Calculated properties

Compound & Space group & System & Theory & Remark & Result \\
\hline
Rb$_{2}$ZnI$_{4}$ & P2$_{1}$/m & holes & HSE06+SOC & - & Seebeck coefficient at 600 K (doping 1e+18 per cm³) 635 μV/K; Seebeck coefficient at 600 K (doping 1e+19 per cm³) 438 μV/K; Seebeck coefficient at 600 K (doping 1e+20 per cm³) 248 μV/K; Seebeck coefficient at 600 K (doping 1e+21 per cm³) 95 μV/K \\
Mg2TaN3 & C2/m & - & r2SCAN+SOC & - & undoped Seebeck coefficient with scattering by density of states (900 K) -760 μV/K \\
Ba$_{2}$BiInSe$_{5}$ & Cmc2$_{1}$ & - & r2SCAN and r2SCAN+rVV10 & signs depend on the cell's orientation & electrons' part of the Pockels coefficient (r51) 1.06 pm/V; electrons' part of the Pockels coefficient (r42) -0.69 pm/V; electrons' part of the Pockels coefficient (r33) -0.06 pm/V; electrons' part of the Pockels coefficient (r13) 0.88 pm/V; electrons' part of the Pockels coefficient (r23) -0.69 pm/V \\
CuCrO2 & R-3m & - & r2SCAN+U & - & rms displacement at 298 K (Cu, c) 0.060 Å; rms displacement at 298 K (Cu, perpendicular to c) 0.115 Å; rms displacement at 298 K (Cr, c) 0.063 Å; rms displacement at 298 K (Cr, perpendicular to c) 0.057 Å; rms displacement at 298 K (O, c) 0.064 Å; rms displacement at 298 K (O, perpendicular to c) 0.071 Å \\
rock-salt ZrC & - & - & r2SCAN+SOC & The undoped crystal's own electrons and holes change the coefficient by 10 μV/K or more up to 10²¹ per cm³ at 300 K, up to 10²¹ at 600 K and up to 10²¹ at 900 K, and the second set's often at heavier doping and lower temperature too. Those values, of which some even have their sign reversed, hang on the overlap, and on giving electrons and holes the same relaxation time. r2SCAN can close a real gap. HSE06 gives these bands no gap & undoped carriers of each sign (300 K) 1e+21 per cm³; undoped carriers of each sign (600 K) 1.1e+21 per cm³; undoped carriers of each sign (900 K) 1.2e+21 per cm³ \\
Zr$_{6}$CuBi$_{2}$ & P-62m & - & PBEsol+SOC & - & electron phonon coupling lambda 0.37; three lowest branches share of lambda 19 %; superconducting temperature 0.15 K; superconducting temperature anisotropic 0.17 K; superconducting temperature by McMillan's formula 0.17 K; superconducting temperature by Allen and Dynes formula 0.17 K \\
In$_{2}$SnSe & I-42d & - & r2SCAN+SOC & The undoped crystal's own electrons and holes change the coefficient by 10 μV/K or more up to 10¹⁹ per cm³ at 300 K, up to 10²⁰ at 600 K and up to 10²⁰ at 900 K, and the second set's often at heavier doping and lower temperature too. Those values, of which some even have their sign reversed, hang on the gap, and on giving electrons and holes the same relaxation time. r2SCAN can close a real gap & undoped Seebeck coefficient (a, 300 K) -59 μV/K; undoped Seebeck coefficient (a, 600 K) -65 μV/K; undoped Seebeck coefficient (a, 900 K) -70 μV/K; undoped Seebeck coefficient (c, 300 K) -56 μV/K; undoped Seebeck coefficient (c, 600 K) -57 μV/K; undoped Seebeck coefficient (c, 900 K) -59 μV/K \\
ScGaO3 & R-3 & holes & r2SCAN+SOC & - & Seebeck coefficient at 300 K (doping 1e+18 per cm³) 788 μV/K; Seebeck coefficient at 300 K (doping 1e+19 per cm³) 590 μV/K; Seebeck coefficient at 300 K (doping 1e+20 per cm³) 392 μV/K; Seebeck coefficient at 300 K (doping 1e+21 per cm³) 201 μV/K \\
monoclinic AlNbO$_{4}$ & - & - & r2SCAN & - & rms displacement along one axis (O, 0 K) 5.4 pm; rms displacement along one axis (O, 300 K) 7.5 pm; rms displacement along one axis (Al, 0 K) 4.3 pm; rms displacement along one axis (Al, 300 K) 6.1 pm; rms displacement along one axis (Nb, 0 K) 3.0 pm; rms displacement along one axis (Nb, 300 K) 5.2 pm \\
In2MoO6 & P42/mnm & at 600 K & r2SCAN & - & lattice thermal conductivity within one 100 nm grain (a) 3.5 W/(m K); lattice thermal conductivity within one 100 nm grain (b) 3.5 W/(m K); lattice thermal conductivity within one 100 nm grain (c) 3.2 W/(m K) \\
TaRu3 & P-6m2 & - & r2SCAN & - & highest phonon frequency 250 cm-1; mean phonon frequency 164 cm-1; Debye temperature of the mean phonon frequency 315 K; widest phonon gap 0 cm-1; zero point energy 30.6 meV/atom; isochoric specific heat at 298 K 0.195 J/(g K) \\
CaPa2MoO8 & Cmmm & - & r2SCAN & has imaginary modes & most imaginary phonon frequency -37 cm-1; highest phonon frequency 733 cm-1 \\
Ca4TiN4 & P-1 & - & HSE06 & - & electronic permittivity 5.26; refractive index 2.29; birefringence 0.066; reflectance below the gap 0.154; electronic polarisability 19.8 Å³ per formula unit \\
TlCuZrS3 & Cmcm & - & r2SCAN & - & vibrational free energy (50 K) 31 meV/atom; vibrational free energy (100 K) 25 meV/atom; vibrational free energy (200 K) 3 meV/atom; vibrational free energy (298 K) -30 meV/atom; vibrational free energy (600 K) -174 meV/atom; vibrational free energy (1000 K) -423 meV/atom \\
Pr$_{4}$NS$_{3}$Cl$_{3}$ & P6$_{3}$mc & - & r2SCAN & signs depend on the cell's orientation & piezoelectric strain coefficient (d15) 5.6 pC/N; piezoelectric strain coefficient (d31) 0.9 pC/N; piezoelectric strain coefficient (d33) -1.4 pC/N \\
Cu$_{2}$C$_{3}$N$_{3}$H$_{3}$I$_{2}$ & Cmc2$_{1}$ & conduction electrons & r2SCAN+SOC & The undoped crystal's own electrons and holes change the coefficient by 10 μV/K or more up to 10¹⁹ per cm³ at 900 K, and the second set's often at heavier doping and lower temperature too. Those values, of which some even have their sign reversed, hang on the gap, and on giving electrons and holes the same relaxation time. r2SCAN usually makes a gap too narrow. HSE06 gives these bands a gap of 2.00 eV & Seebeck coefficient at 600 K (doping 1e+18 per cm³) -726 μV/K; Seebeck coefficient at 600 K (doping 1e+19 per cm³) -531 μV/K; Seebeck coefficient at 600 K (doping 1e+20 per cm³) -334 μV/K; Seebeck coefficient at 600 K (doping 1e+21 per cm³) -139 μV/K \\
Pd$_{2}$Ga$_{3}$ & P-3m1 & - & r2SCAN & - & resistivity rise at 300 K 0.35 % per K; resistivity at 77 K 3.4 μΩ cm; resistivity of 8nm wire along best of three axes at 300 K 28 μΩ cm; current weighted mean free path at 300 K 9.0 nm; Drude lifetime at 300 K 8.9 fs; electronic thermal conductivity by Wiedemann Franz at 300 K 41 W/(m K) \\
SrCuGaF$_{6}$ & C2 & - & r2SCAN & without LO-TO splitting & top optical phonon 537 cm⁻¹ \\
Zr$_{2}$Pd$_{2}$GaSb & I-42d & at 300 kelvin & r2SCAN & - & frequency below which heat is carried (50%) 61 cm-1; frequency below which heat is carried (90%) 130 cm-1 \\
Cu2ZnSnSe2S2 & Fmm2 & holes & r2SCAN+SOC & The undoped crystal's own electrons and holes change the coefficient by 10 μV/K or more up to 10¹⁸ per cm³ at 300 K, up to 10¹⁹ at 600 K and up to 10²⁰ at 900 K, and the second set's often at heavier doping and lower temperature too. Those values, of which some even have their sign reversed, hang on the gap, and on giving electrons and holes the same relaxation time. r2SCAN usually makes a gap too narrow. HSE06 gives these bands a gap of 0.82 eV & Seebeck coefficient at 300 K (doping 1e+18 per cm³) 278 μV/K; Seebeck coefficient at 300 K (doping 1e+19 per cm³) 293 μV/K; Seebeck coefficient at 300 K (doping 1e+20 per cm³) 150 μV/K; Seebeck coefficient at 300 K (doping 1e+21 per cm³) 66 μV/K \\
Sr$_{6}$SbP$_{3}$ & P2$_{1}$/m & - & r2SCAN+rVV10 and r2SCAN & - & strongest infrared line 205 cm-1; strongest infrared line's intensity 657 km/mol; total infrared intensity 3847 km/mol; highest polar longitudinal frequency 277 cm-1 \\
Mg$_{3}$Ti$_{2}$O$_{7}$ & Cmc2$_{1}$ & - & r2SCAN & - & percent change of axes for 1 percent of volume (a) 0.33; percent change of axes for 1 percent of volume (b) 0.38; percent change of axes for 1 percent of volume (c) 0.29 \\
SrB$_{4}$S$_{7}$ & Pmn2$_{1}$ & - & r2SCAN & signs depend on the cell's orientation & piezoelectric stress coefficient (e15) 0.05 C/m²; piezoelectric stress coefficient (e24) 0.02 C/m²; piezoelectric stress coefficient (e31) -0.01 C/m²; piezoelectric stress coefficient (e32) -0.02 C/m²; piezoelectric stress coefficient (e33) 0.19 C/m² \\
La$_{3}$CuO$_{2}$S$_{3}$ & Pnma & at 600 kelvin & r2SCAN & - & cubic forces at classical thermal displacements percent of harmonic 22; four phonon percent of heat carrying phonons scattering 13; tunnelling percent of conductivity 21 \\